{"formula": "gas-phase protolysis MoOCl4 + HN(CH3)2 → MoO(N(CH3)2)Cl3 + HCl", "xc": "CCSD(T)//ωB97X-D3(BJ)", "remark": "the same calculation in ωB97M-V missed its lab check on activation energies; its basis overbinds saddles with such heavy atoms, so the barrier is probably too low", "activation enthalpy at 298 K (from separated reactants, singlet path) [kJ/mol]": 16.1}